Simulation summary

## amorphous In-Ga-Zn oxide (In:Ga:Zn = 4:1:1), O atom (bonded to 2 In and 1 Ga; 3.76 Å from the defect) at interstitial H (charge +1; as a hydroxyl; nearest metals Ga at 2.5 Å, In at 2.5 Å, In at 2.5 Å, Zn at 2.7 Å and In at 3.3 Å)
DFT-r2SCAN results
remark: not checked against measurements; a learned potential made the glass; without the cell's charged background, about 0.2 eV higher per unit of positive charge; with the core hole its sign may differ
initial-state O 1s core-level binding energy shift relative to the O average in the defect-free film: 0.20 eV
O 1s BE shift (initial state only, same atom, defective minus pristine): 0.03 eV

## Si(100)-(2×1):H with one H on each dimer atom, etch step (*Si)SiF3 + HF(g) → *SiH + SiF4(g) (HF breaking the last Si-Si back bond; once the site has reacted with 2 HF), simulation cell with a 1.18 nm² cross-section parallel to the surface
transition-state theory on r2SCAN+rVV10 results
remark: this method missed its lab check on barriers
lg(r/s⁻¹) per free surface site at 25 °C, starting from the gas at a pressure of 1 Torr: -16.1
lg(r/s⁻¹) per free surface site at 250 °C, starting from the gas at a pressure of 1 Torr: -8.1
lg(r/s⁻¹) per free surface site at 600 °C, starting from the gas at a pressure of 1 Torr: -3.8
log10 k_ads→TS (s⁻¹) at 25 °C, adsorbed state as reactant: -10.8
log10 k_ads→TS (s⁻¹) at 250 °C, adsorbed state as reactant: -1.2

## 4H-SiC in P63mc, interstitial W, 4H polytype, charge +3, spin 1/2, about Cs symmetry, nucleus: Si with 3 C at 1.75 to 1.91 Å and 1 W at 2.25 Å, 2.25 Å from the atom with the most spin
DFT-HSE06 results
remark: the isotropic part lacks core polarization
²⁹Si HFC A_xx (principal value of smallest magnitude): 6.08 MHz
²⁹Si A-tensor principal component of second-largest magnitude: 6.72 MHz
largest-magnitude principal value of the ²⁹Si hyperfine tensor: 9.23 MHz

## amorphous In-Ga-Zn oxide (In:Ga:Zn = 2:1:1), O atom (of a hydroxyl; neighbours Ga at 1.87 Å (which has 4 O), Ga at 1.94 Å (6 O); H at 1.007 Å; 1.01 Å from the defect) at interstitial H (charge +1; as a hydroxyl; nearest metals Ga at 2.3 Å, In at 2.4 Å, Ga at 2.5 Å, Ga at 2.8 Å and In at 3.0 Å)
LAK ΔSCF on r2SCAN geometries results
remark: a learned potential made the glass; without the cell's charged background, about 0.2 eV higher per unit of positive charge
ΔE_B(O 1s) with respect to the pristine-film O average: 1.74 eV

## α-cristobalite SiO2(101) with 4.9 single silanols per nm², surface O atom (bonded to H and Si, and to Hf of the adsorbate; level with the adsorbate-free surface's top heavy atom) beside intact adsorbed Hf(OiPr)4, coverage 0.61 per nm²
r2SCAN on r2SCAN+rVV10 geometries results
remark: at best metastable, as a reacted form is lower
initial-state Bader charge of O (no core hole): -1.50 e
O Bader charge (core-hole state, incl. hole charge): -1.05 e

## amorphous Hf2Si2O5N2, reaction Si-O + HF → Si-F + H-O of one molecule with one Si-O bond, at one 1.62 Å bond picked for a low transition state, with the attacked Si bonded to 3 O and 1 N, and the leaving O to 2 Si at an angle of 132° to the bond
r2SCAN+rVV10 results
remark: this method missed its lab check on reaction energies; a learned potential made the glass; other bonds change too; the search is unsure in glasses with a metal; the molecule splits at another bond first; the attacked bond doesn't fully break
ΔG of reaction at 25 °C, 1 bar per gas: -0.41 eV
ΔG of reaction at 400 °C, 1 bar per gas: 0.17 eV
ΔG of reaction at 900 °C, 1 bar per gas: 0.93 eV

## clean W(110) vs. amorphous SiO₂ with 4.1 OH/nm², initial uptake of (cyclopentadienyl)tris(dimethylamido)hafnium after the inhibitor (dimethylamino)trimethylsilane (100 Pa; a full layer wherever it stays), at 10 Pa precursor
transition-state theory on r2SCAN+rVV10 (no better than guessing on published processes) results
remark: this method missed its lab check on sticking probabilities; first steps on ideal surfaces, not a film's selectivity; one patch of a glass that a learned potential made; the slab has a lower form; this approach missed its lab check on selectivity; uptake on SiO2 is rough; uptake on W(110) is rough
log10 of the relative uptake rate on W(110) versus SiO₂ at 150 °C: 13.0
log10 of the relative uptake rate on W(110) versus SiO₂ at 250 °C: 10.1

## the gas-phase dissociative ionization e⁻ + CF2=CH → C2HF + F⁺ + 2 e⁻, parent molecule: 2,2-difluorovinyl radical
ωB97M-V//ωB97X-D3(BJ) results
remark: not checked against measurements
minimum energy thermochemically required for the reaction at 0 K: 20.16 eV